Simulation summary

| Compound | Functional | Remark | Result |
|---|---|---|---|
| substitutional Ge on the Se site in freestanding 2H-WSe2 monolayer | r2SCAN+rVV10 | a lower bound, as the guest's own compounds aren't counted; not checked against measurements | E_form of the neutral defect, W-rich, Ge reference: diamond-structure bulk 2.49 eV; E_form of the neutral defect, Se-rich, Ge reference: diamond-structure bulk 3.30 eV |
| substitutional Ag on the W site in freestanding 2H-WS2 monolayer | HSE06 hybrid DFT | not checked against measurements | neutral-state formation energy (reference phases: FCC Ag, BCC W) 7.11 eV |
| oxygen occupying one sulfur site in a single layer of 2H-MoS2 in vacuum with both in-plane lattice constants reduced by 2% | HSE06 hybrid DFT | a lower bound, as the guest's own compounds aren't counted; not checked against measurements | defect formation energy in the neutral charge state, Mo-rich limit, O2 gas as the O reservoir -2.73 eV; defect formation energy in the neutral charge state, S-rich limit, O2 gas as the O reservoir -1.29 eV |
| substitutional As on the Te site in freestanding 2H-MoTe2 monolayer | HSE06 hybrid DFT | not checked against measurements | neutral-defect formation energy with μ_As and μ_Te from solid As and solid Te 0.98 eV |